When the (110) surface of BaZnIn4 in Cmcm (13.5 Å film) is calculated with PBEsol, the electron work function is 3.23 eV.
We ran PBEsol on the (11-20) surface of NbPtGe in P-6m2 (8.6 Å film) and found that its electron work function is 4.80 eV.
We ran HSE06 on the (110) surface of Ta₂NbRu in Fm3̄m, No. 225 (6.8 Å film) and found that its electron work function is 4.63 eV.
We ran r2SCAN on the (11-20) surface of V4AlC2P in P-6m2 (7.4 Å film) and found that its electron work function is 4.06 eV.
When the (100) surface of YNi₂Al₂ in I4/mmm, No. 139 (5.9 Å film) is calculated with r²SCAN+rVV10, the electron work function is 4.14 eV.
When the (112̄0) surface of YHfP₂ in R3̄m, No. 166 (5.7 Å film) is calculated with PBEsol, the electron work function is 3.83 eV.
When the (101̄0) surface of Au₅Cu in P6̄2m, No. 189 (4.2 Å film) is calculated with HSEsol, the electron work function is 5.38 eV.
We ran PBEsol on the (101̄1) surface of hexagonal close-packed aluminum (15.3 Å film) and found that its electron work function is 4.23 eV. As measured, Al (Fm-3m) has a work function of 4.08 eV (approximate, electrode metal).
We ran PBEsol on the (111) surface of Rb₂TaCl₆ in Fm3̄m, No. 225 (11.5 Å film) and found that its electron work function is 3.39 eV.
We ran MS-B86bl on the (112̄0) surface of TaNiSi in R3̄m, No. 166 (3.9 Å film) and found that its electron work function is 4.22 eV.
We ran MS-PBEl on the (110) surface of Y4NbN5 in I4 (15.8 Å film) and found that its electron work function is 2.25 eV.
When the (110) surface of Zr₃RhN in Cmcm, No. 63 (12.5 Å film) is calculated with HSE06, the electron work function is 3.26 eV.
We ran HSE06 on the (101̄0) surface of Sc₄Ag₂InAl in R3̄m, No. 166 (7.0 Å film) and found that its electron work function is 3.58 eV.
We ran PBEsol on the (100) surface of CoPtPdNi in I4̄m2, No. 119 (3.8 Å film) and found that its electron work function is 5.16 eV.
When the (110) surface of RuPt₅ in P4/mmm, No. 123 (7.7 Å film) is calculated with v2-sregTM, the electron work function is 5.56 eV.
When the (010) surface of Ta₃MoAs₃P in Cm, No. 8 (8.4 Å film) is calculated with r2SCAN, the electron work function is 4.81 eV.